First-principles data

Q: What does r2SCAN+rVV10 give for the point defect Ca_Al in B3 AlSb?
A: The Q_Bader(Ca), q = +1 is 1.40 e, the Q_Bader(Ca), q = 0 is 1.38 e and the Q_Bader(Ca), q = -1 is 1.37 e.